Calculated properties

Formula, System, Functional, Remark, Final-state relaxation contribution to the O 1s BE shift vs. the same atom with no defect [eV]
all-amorphous HfO2-on-InGaZnO4 stack, O atom (bonded to 1 Ga at 1.83 Å and 2 Zn at 1.91 to 1.97 Å; 4.8 Å from the defect's centre; 1.4 Å into the amorphous InGaZnO4 from the interface) at an O vacancy (charge 0; 2.4 Å into the amorphous InGaZnO4 from the interface) in a stack, PBEsol ΔSCF on HSE06 geometries, atoms' shifts narrowly missed their lab check; one small model of the interface; includes a wider rearrangement of the stack; atoms move off their sites, -0.04